Calculated properties

- In3Al4P3As4 (space group R3m): HSE06 computed minimum vertical band gap 1.672 eV
- CdLuAsS (space group R3m), constrained to the CdInAsS lattice: sX-LDA computed minimum vertical band gap 1.897 eV
- silicon(IV) selenide (SiSe2) (space group P3_221): N12-SX computed minimum vertical band gap 2.772 eV
- RbAgCaH4 (space group I4mm), constrained to the RbKCaH4 lattice: HSE06 computed minimum vertical band gap 3.178 eV